Calculated properties

Task: estimate the MACE-MPA-0 (machine-learned potential) result for Ca substituting for Y in tetragonal YC2 [I4/mmm] (1 in 8).
Answer: energy of substitution 0.93 eV

Task: estimate the PBE+D3 result for Si substituting for B in Al5BN6 [R3] (1 in 4) (remark: doubtful: it includes the strain energy of another functional's geometry).
Answer: energy of substitution 1.32 eV

Task: estimate the LDA result for the point defect Ba_K in H2KRb [R-3m, rhombohedral] (on 1 of 7 sublattice sites) (remark: doubtful: it includes the strain energy of another functional's geometry).
Answer: energy of substitution 0.17 eV

Q: What does r2SCAN+D3(BJ) give for the point defect Br_S (site 3 of 4) in NbS4Se2W2 [Cm, monoclinic] (on 1 of 12 sublattice sites)?
A: The energy of substitution is 0.48 eV.

Q: What does PBE+D3(BJ) give for Cl substituting for Se (site 2 of 2) in In4TeSe2S [P3m1] (1 in 8)?
A: The energy of substitution is 0.20 eV.

Task: estimate the MACE-MPA-0 (machine-learned potential) result for Cu substituting for Ni in CoNiSi4 [R-3m] (1 in 4).
Answer: energy of substitution 2.04 eV

Task: estimate the PBE result for the point defect Pb_Sb in BiPt2SbY2 [R3m, rhombohedral] (on 1 of 4 sublattice sites).
Answer: energy of substitution 0.97 eV

Q: What does MACE-MPA-0 (machine-learned potential) give for the point defect P_Si (site 4 of 5) in 15R-CSi [R3m, rhombohedral] (on 1 of 20 sublattice sites)?
A: The energy of substitution is 1.28 eV.

Q: What does PBE give for the point defect Ge_P (site 2 of 2) in Lu4P2S3 [P-6m2, hexagonal] (on 1 of 6 sublattice sites)?
A: The energy of substitution is 1.18 eV.

Q: What does PBE give for the point defect O_N (site 1 of 2) in beta-N4Si3 [P63/m, hexagonal] (on 1 of 16 sublattice sites)?
A: The energy of substitution is 1.15 eV.

Q: What does PET-OMat-S (machine-learned potential) give for the point defect Al_Zn in MgO2Zn [R-3m, rhombohedral] (on 1 of 8 sublattice sites)?
A: The energy of substitution is -1.69 eV.

Task: estimate the PET-OMat-S (machine-learned potential) result for In substituting for W in WMoTe4 [P-6m2] (1 in 4) (remark: doubtful: it includes the strain energy of another functional's geometry).
Answer: energy of substitution 2.02 eV

Q: What does AM05 give for the point defect Mg_Sn in GeSi2Sn [R3m, rhombohedral] (on 1 of 7 sublattice sites) (remark: doubtful: it includes the strain energy of another functional's geometry)?
A: The energy of substitution is 1.50 eV.

Task: estimate the PET-MAD-S 1.6 (machine-learned potential) result for the point defect Sb_Ge (next to 3 C) in CGe3 [R3m, rhombohedral] (on 1 of 21 sublattice sites).
Answer: energy of substitution 0.82 eV

Q: What does LDA give for the point defect Sn_Hf in HfN3TiZr [P3m1, trigonal] (on 1 of 4 sublattice sites) (remark: doubtful: it includes the strain energy of another functional's geometry)?
A: The energy of substitution is 6.69 eV.

Task: estimate the PET-OMAD-S (machine-learned potential) result for Pb substituting for Al (next to 1 Ag and 4 Al) in La2AuAgAl6 [Cmm2] (1 in 18).
Answer: energy of substitution 0.44 eV

Q: What does r2SCAN give for the point defect Si_P in half-Heusler LiMgP (on 1 of 16 sublattice sites)?
A: The energy of substitution is 3.28 eV.

Task: estimate the SevenNet-l3i5 (machine-learned potential) result for the point defect S_C (site 1 of 3) in C2NZr3 [P-31m, trigonal] (on 1 of 12 sublattice sites).
Answer: energy of substitution -1.41 eV

Task: estimate the PBE+D3 result for the point defect S_Br in BrCs2I [I4/mmm, tetragonal] (-0.8% biaxial strain in the (001) plane, 1/8 doping) (remark: doubtful: it includes the strain energy of another functional's geometry).
Answer: energy of substitution 3.28 eV

Task: estimate the PBE result for the point defect Nb_W in IrO5W [Amm2, orthorhombic] (on 1 of 4 sublattice sites) (remark: doubtful).
Answer: energy of substitution -1.90 eV

Task: estimate the PBE result for the point defect Co_Zn in Mg3NZn [R-3m, rhombohedral] (on 1 of 7 sublattice sites).
Answer: energy of substitution 1.31 eV

Q: What does PBEsol give for Bi substituting for Te in CdTe [P3m1] (1 in 18)?
A: The energy of substitution is 1.85 eV.

Q: What does SevenNet-0 (machine-learned potential) give for the point defect Sr_Ba in BaO6PbZr2 [Pmm2, orthorhombic] (on 1 of 4 sublattice sites)?
A: The energy of substitution is 0.15 eV.

Q: What does SevenNet-0 (machine-learned potential) give for Zn substituting for Co (6-fold site) in Hf4Co7Ge6 [Im-3m] (1 in 14)?
A: The energy of substitution is 0.38 eV.